Relaxed structures from a DFT study of PH3 adsorbed on Al-terminated Ni2Al3(10-11)

They can include metastable forms and reference structures, such as a clean host or a free molecule. Learned potentials proposed many of the starting structures, and made any amorphous part.

A slab (Al60H3Ni30P), relaxed in rev-vdW-DF2 with the first 50 atoms held:
94
Lattice="11.7163 0 0 -5.5533 10.3166 0 0 0 25" pbc="T T F"
Al 5.361 1.13 6
Al 1.908 3.193 6
Al -1.546 5.256 6
Al 6.716 7.32 6
Al 3.262 9.383 6
Al 2.685 0.572 6.107
Al 8.154 1.882 6.054
Al -0.769 2.635 6.107
Al 4.7 3.946 6.054
Al 7.493 4.698 6.107
Al 1.246 6.009 6.054
Al 4.039 6.762 6.107
Al -2.208 8.072 6.054
Al 0.585 8.825 6.107
Al 6.055 10.136 6.054
Ni 9.837 0.777 7.418
Ni 6.383 2.841 7.418
Ni 2.929 4.904 7.418
Ni -0.524 6.967 7.418
Ni -3.978 9.031 7.418
Ni 7.162 0.221 7.528
Ni 3.708 2.284 7.528
Ni 0.254 4.348 7.528
Ni -3.2 6.411 7.528
Ni 5.063 8.474 7.528
Al 2.598 0.427 8.839
Al -0.856 2.49 8.839
Al 7.407 4.553 8.839
Al 3.953 6.617 8.839
Al 0.499 8.68 8.839
Al 5.391 1.179 8.892
Al 8.184 1.932 8.946
Al 1.937 3.243 8.892
Al 4.73 3.995 8.946
Al -1.517 5.306 8.892
Al 1.276 6.059 8.946
Al 6.746 7.369 8.892
Al -2.178 8.122 8.946
Al 3.292 9.433 8.892
Al 6.085 10.185 8.946
Ni 7.074 0.074 10.257
Ni 3.62 2.138 10.257
Ni 0.166 4.201 10.257
Ni -3.287 6.264 10.257
Ni 4.975 8.328 10.257
Ni 0.945 1.582 10.366
Ni 9.207 3.645 10.366
Ni 5.753 5.708 10.366
Ni 2.299 7.771 10.366
Ni -1.155 9.835 10.366
Al 8.102 1.799 11.632
Al 4.654 3.861 11.637
Al 1.195 5.924 11.648
Al -2.26 7.992 11.637
Al 6.006 10.05 11.632
Al 2.612 0.458 11.724
Al -0.846 2.506 11.707
Al 7.427 4.58 11.724
Al 3.963 6.637 11.714
Al 0.512 8.699 11.714
Al 5.415 1.215 11.767
Al 1.971 3.281 11.764
Al -1.499 5.354 11.765
Al 6.766 7.407 11.767
Al 3.314 9.469 11.773
Ni 9.884 0.856 13.248
Ni 0.82 1.392 13.206
Ni 9.099 3.445 13.206
Ni 5.644 5.518 13.199
Ni 2.181 7.574 13.221
Ni -1.271 9.649 13.199
Ni 6.424 2.916 13.256
Ni 2.98 4.988 13.26
Ni -0.474 7.051 13.26
Ni -3.931 9.102 13.256
Al 7.965 1.577 14.389
Al 4.537 3.675 14.414
Al 1.054 5.686 14.425
Al -2.369 7.8 14.414
Al 5.875 9.824 14.388
Al 2.699 0.616 14.489
Al 5.322 1.115 14.473
Al -0.738 2.688 14.496
Al 1.915 3.157 14.462
Al 7.526 4.731 14.489
Al -1.581 5.246 14.463
Al 4.088 6.827 14.468
Al 6.722 7.278 14.473
Al 0.62 8.898 14.468
Al 3.247 9.358 14.483
P -0.927 2.372 16.945
H -0.375 1.206 17.554
H 9.5 2.328 17.554
H -0.329 3.353 17.784

A slab (Al60H3Ni30P), relaxed in rev-vdW-DF2 with the first 50 atoms held:
94
Lattice="11.7163 0 0 -5.5533 10.3166 0 0 0 25" pbc="T T F"
Al 5.361 1.13 6
Al 1.908 3.193 6
Al -1.546 5.256 6
Al 6.716 7.32 6
Al 3.262 9.383 6
Al 2.685 0.572 6.107
Al 8.154 1.882 6.054
Al -0.769 2.635 6.107
Al 4.7 3.946 6.054
Al 7.493 4.698 6.107
Al 1.246 6.009 6.054
Al 4.039 6.762 6.107
Al -2.208 8.072 6.054
Al 0.585 8.825 6.107
Al 6.055 10.136 6.054
Ni 9.837 0.777 7.418
Ni 6.383 2.841 7.418
Ni 2.929 4.904 7.418
Ni -0.524 6.967 7.418
Ni -3.978 9.031 7.418
Ni 7.162 0.221 7.528
Ni 3.708 2.284 7.528
Ni 0.254 4.348 7.528
Ni -3.2 6.411 7.528
Ni 5.063 8.474 7.528
Al 2.598 0.427 8.839
Al -0.856 2.49 8.839
Al 7.407 4.553 8.839
Al 3.953 6.617 8.839
Al 0.499 8.68 8.839
Al 5.391 1.179 8.892
Al 8.184 1.932 8.946
Al 1.937 3.243 8.892
Al 4.73 3.995 8.946
Al -1.517 5.306 8.892
Al 1.276 6.059 8.946
Al 6.746 7.369 8.892
Al -2.178 8.122 8.946
Al 3.292 9.433 8.892
Al 6.085 10.185 8.946
Ni 7.074 0.074 10.257
Ni 3.62 2.138 10.257
Ni 0.166 4.201 10.257
Ni -3.287 6.264 10.257
Ni 4.975 8.328 10.257
Ni 0.945 1.582 10.366
Ni 9.207 3.645 10.366
Ni 5.753 5.708 10.366
Ni 2.299 7.771 10.366
Ni -1.155 9.835 10.366
Al 8.113 1.797 11.644
Al 4.649 3.862 11.641
Al 1.196 5.924 11.641
Al -2.264 7.996 11.644
Al 2.623 0.457 11.728
Al -0.841 2.526 11.728
Al 7.418 4.57 11.71
Al 3.972 6.649 11.727
Al 0.508 8.698 11.71
Al 5.999 10.042 11.663
Al 5.42 1.22 11.77
Al 1.959 3.28 11.77
Al -1.495 5.351 11.771
Al 6.777 7.405 11.762
Al 3.308 9.477 11.762
Ni 0.839 1.404 13.162
Ni 9.091 3.462 13.203
Ni 5.638 5.524 13.195
Ni 2.191 7.583 13.195
Ni -1.261 9.646 13.203
Ni 9.902 0.844 13.268
Ni 6.441 2.923 13.276
Ni 2.973 4.977 13.259
Ni -0.479 7.057 13.277
Ni -3.95 9.12 13.268
Al 7.992 1.57 14.413
Al 4.532 3.668 14.415
Al 1.082 5.731 14.416
Al -2.406 7.782 14.413
Al 2.707 0.608 14.505
Al 5.333 1.116 14.474
Al -0.748 2.672 14.504
Al 1.886 3.158 14.47
Al 7.539 4.802 14.456
Al -1.545 5.224 14.474
Al 4.044 6.77 14.514
Al 6.639 7.342 14.45
Al 0.654 8.915 14.456
Al 3.318 9.326 14.451
Al 5.967 9.989 14.558
P 0.017 0.034 17.008
H 0.681 1.153 17.584
H -4.901 9.313 17.75
H 10.52 0.093 17.753

A slab (Al60H3Ni30P), relaxed in rev-vdW-DF2 with the first 50 atoms held:
94
Lattice="11.7163 0 0 -5.5533 10.3166 0 0 0 25" pbc="T T F"
Al 5.361 1.13 6
Al 1.908 3.193 6
Al -1.546 5.256 6
Al 6.716 7.32 6
Al 3.262 9.383 6
Al 2.685 0.572 6.107
Al 8.154 1.882 6.054
Al -0.769 2.635 6.107
Al 4.7 3.946 6.054
Al 7.493 4.698 6.107
Al 1.246 6.009 6.054
Al 4.039 6.762 6.107
Al -2.208 8.072 6.054
Al 0.585 8.825 6.107
Al 6.055 10.136 6.054
Ni 9.837 0.777 7.418
Ni 6.383 2.841 7.418
Ni 2.929 4.904 7.418
Ni -0.524 6.967 7.418
Ni -3.978 9.031 7.418
Ni 7.162 0.221 7.528
Ni 3.708 2.284 7.528
Ni 0.254 4.348 7.528
Ni -3.2 6.411 7.528
Ni 5.063 8.474 7.528
Al 2.598 0.427 8.839
Al -0.856 2.49 8.839
Al 7.407 4.553 8.839
Al 3.953 6.617 8.839
Al 0.499 8.68 8.839
Al 5.391 1.179 8.892
Al 8.184 1.932 8.946
Al 1.937 3.243 8.892
Al 4.73 3.995 8.946
Al -1.517 5.306 8.892
Al 1.276 6.059 8.946
Al 6.746 7.369 8.892
Al -2.178 8.122 8.946
Al 3.292 9.433 8.892
Al 6.085 10.185 8.946
Ni 7.074 0.074 10.257
Ni 3.62 2.138 10.257
Ni 0.166 4.201 10.257
Ni -3.287 6.264 10.257
Ni 4.975 8.328 10.257
Ni 0.945 1.582 10.366
Ni 9.207 3.645 10.366
Ni 5.753 5.708 10.366
Ni 2.299 7.771 10.366
Ni -1.155 9.835 10.366
Al 8.104 1.797 11.641
Al 4.644 3.869 11.644
Al -2.248 7.987 11.644
Al 6.004 10.052 11.641
Al 2.61 0.444 11.71
Al -0.836 2.522 11.727
Al 7.416 4.572 11.71
Al 1.19 5.915 11.663
Al 3.977 6.646 11.728
Al 0.513 8.715 11.727
Al 5.413 1.224 11.77
Al 1.969 3.279 11.762
Al -1.5 5.351 11.762
Al 6.774 7.409 11.771
Al 3.314 9.47 11.77
Ni 0.83 1.397 13.194
Ni 9.099 3.456 13.194
Ni 5.647 5.52 13.203
Ni 2.194 7.595 13.164
Ni -1.27 9.652 13.203
Ni 9.882 0.852 13.26
Ni 6.429 2.931 13.277
Ni 2.958 4.992 13.269
Ni -0.46 7.035 13.27
Ni -3.921 9.113 13.276
Al 7.99 1.603 14.415
Al 4.503 3.656 14.413
Al -1.492 5.2 14.45
Al -2.369 7.761 14.413
Al 5.887 9.858 14.415
Al 2.731 0.675 14.455
Al 5.362 1.099 14.474
Al -0.762 2.646 14.512
Al 1.833 3.214 14.45
Al 7.562 4.788 14.456
Al 4.062 6.799 14.503
Al 6.688 7.305 14.475
Al 0.608 8.864 14.503
Al 3.242 9.349 14.472
Al 1.158 5.859 14.557
P 1.374 6.212 17.01
H 2.036 7.332 17.587
H 2.014 5.176 17.749
H 0.161 6.268 17.756

A slab (Al60H3Ni30P), relaxed in rev-vdW-DF2 with the first 50 atoms held:
94
Lattice="11.7163 0 0 -5.5533 10.3166 0 0 0 25" pbc="T T F"
Al 5.361 1.13 6
Al 1.908 3.193 6
Al -1.546 5.256 6
Al 6.716 7.32 6
Al 3.262 9.383 6
Al 2.685 0.572 6.107
Al 8.154 1.882 6.054
Al -0.769 2.635 6.107
Al 4.7 3.946 6.054
Al 7.493 4.698 6.107
Al 1.246 6.009 6.054
Al 4.039 6.762 6.107
Al -2.208 8.072 6.054
Al 0.585 8.825 6.107
Al 6.055 10.136 6.054
Ni 9.837 0.777 7.418
Ni 6.383 2.841 7.418
Ni 2.929 4.904 7.418
Ni -0.524 6.967 7.418
Ni -3.978 9.031 7.418
Ni 7.162 0.221 7.528
Ni 3.708 2.284 7.528
Ni 0.254 4.348 7.528
Ni -3.2 6.411 7.528
Ni 5.063 8.474 7.528
Al 2.598 0.427 8.839
Al -0.856 2.49 8.839
Al 7.407 4.553 8.839
Al 3.953 6.617 8.839
Al 0.499 8.68 8.839
Al 5.391 1.179 8.892
Al 8.184 1.932 8.946
Al 1.937 3.243 8.892
Al 4.73 3.995 8.946
Al -1.517 5.306 8.892
Al 1.276 6.059 8.946
Al 6.746 7.369 8.892
Al -2.178 8.122 8.946
Al 3.292 9.433 8.892
Al 6.085 10.185 8.946
Ni 7.074 0.074 10.257
Ni 3.62 2.138 10.257
Ni 0.166 4.201 10.257
Ni -3.287 6.264 10.257
Ni 4.975 8.328 10.257
Ni 0.945 1.582 10.366
Ni 9.207 3.645 10.366
Ni 5.753 5.708 10.366
Ni 2.299 7.771 10.366
Ni -1.155 9.835 10.366
Al 8.102 1.795 11.65
Al 4.65 3.861 11.631
Al 1.198 5.922 11.645
Al -2.262 7.988 11.645
Al 6.004 10.051 11.631
Al 2.608 0.446 11.703
Al -0.838 2.514 11.722
Al 7.419 4.581 11.722
Al 3.965 6.635 11.703
Al 0.511 8.7 11.723
Al 5.412 1.218 11.765
Al 1.96 3.277 11.779
Al -1.488 5.354 11.76
Al 6.765 7.406 11.779
Al 3.316 9.47 11.765
Ni 0.828 1.386 13.189
Ni 9.107 3.477 13.201
Ni 5.637 5.513 13.189
Ni 2.197 7.594 13.184
Ni -1.263 9.661 13.184
Ni 9.88 0.847 13.255
Ni 6.424 2.911 13.255
Ni 2.984 4.99 13.253
Ni -0.488 7.028 13.293
Ni -3.929 9.119 13.253
Al 2.734 0.67 14.449
Al 8.016 1.651 14.441
Al 4.506 3.631 14.397
Al 1.12 5.768 14.427
Al 4.103 6.852 14.448
Al -2.359 7.847 14.427
Al 5.87 9.814 14.396
Al 5.381 1.085 14.468
Al -0.75 2.643 14.496
Al 1.843 3.196 14.493
Al 7.491 4.718 14.496
Al -1.563 5.23 14.518
Al 6.75 7.264 14.493
Al 0.601 8.851 14.493
Al 3.213 9.38 14.468
P -1.678 5.041 16.988
H 9.358 3.901 17.503
H -0.482 4.943 17.766
H -2.333 6.047 17.765
